With DFT-PBEsol, we obtain for HgMnTe₂ [P-4m2, #115] (remark: not the ground state) a largest local magnetic moment (spin contribution) of 4.280 μ_B.